| formula | space group | system | method | remark | result |
|---|---|---|---|---|---|
| cesium silver bismuth chloride double perovskite | Fm-3m, #225 | -2.25% (001) biaxial strain | DFT-PBEsol | - | hole conductivity effective mass (directional harmonic mean) 0.347 m_e; energy difference ΔE with respect to the unstrained lattice 6.171 meV per atom; mean in-plane stress σ<sub>∥</sub> (positive = tensile) -1.484 GPa |
| C4F6 | R-3m | at 4.5 GPa | DFT (LDA) | doubtful | hole conductivity effective mass (directional harmonic mean) 4.750 m_e |
| NaLiZnO<sub>2</sub> | P3m1, #156 | - | DFT-r2SCAN | - | hole conductivity effective mass (directional harmonic mean) 1.131 m_e |
| Mg<sub>2</sub>Pb<sub>5</sub>S<sub>5</sub>Se<sub>2</sub> | Cm, #8 | - | SCAN | - | hole conductivity effective mass (directional harmonic mean) 0.270 m_e |
| CdSrPBr | R3m, #160 | - | DFT-r2SCAN | - | hole conductivity effective mass (directional harmonic mean) 0.366 m_e; single-crystal elastic constant C11 80.10 GPa; single-crystal elastic constant C12 21.26 GPa; single-crystal elastic constant C13 6.59 GPa; single-crystal elastic constant C33 24.20 GPa |
| Na<sub>4</sub>Li<sub>4</sub>HfTiO<sub>8</sub> | P-1, #2 | - | HLE16 | doubtful | hole conductivity effective mass (directional harmonic mean) 1.800 m_e |
| 3R-silver indium oxide | - | - | BLYP+D3 | doubtful | hole conductivity effective mass (directional harmonic mean) 1.203 m_e |
| 2H-tungsten ditelluride | P6<sub>3</sub>/mmc, #194 | at 3 GPa | rev-vdW-DF2 | doubtful | hole conductivity effective mass (directional harmonic mean) 1.228 m_e |
| LaLiCdAs<sub>2</sub> | P3m1, #156 | -0.75% (0001) biaxial strain | DFT-PBEsol | - | hole conductivity effective mass (directional harmonic mean) 0.232 m_e; energy difference ΔE with respect to the unstrained lattice 1.018 meV per atom; mean in-plane stress σ<sub>∥</sub> (positive = tensile) -0.907 GPa |
| C<sub>18</sub>H<sub>4</sub>F<sub>4</sub>N<sub>4</sub>S<sub>4</sub> | P-1, #2 | at 3 GPa | r²SCAN+rVV10 | - | hole conductivity effective mass (directional harmonic mean) 1.252 m_e |
| Ba<sub>3</sub>Sc<sub>4</sub>O<sub>9</sub> | R-3, #148 | - | DFT-HSE06 | doubtful | hole conductivity effective mass (directional harmonic mean) 1.400 m_e |
| wolframite indium tantalate | P2/c, #13 | - | WC | - | hole conductivity effective mass (directional harmonic mean) 2.016 m_e |
| Mg<sub>2</sub>Sc<sub>3</sub>GaO<sub>8</sub> | R-3m, #166 | - | DFT-r2SCAN | doubtful | hole conductivity effective mass (directional harmonic mean) 1.286 m_e |
| CsMg<sub>2</sub>I<sub>5</sub> | C2, #5 | - | GAM | doubtful | hole conductivity effective mass (directional harmonic mean) 2.648 m_e |
| potassium oxide | R-3m, #166 | - | DFT-HSE06 | doubtful | hole conductivity effective mass (directional harmonic mean) 5.206 m_e |
| NaCuS | Cmcm | - | DFT-r2SCAN | - | hole conductivity effective mass (directional harmonic mean) 0.296 m_e |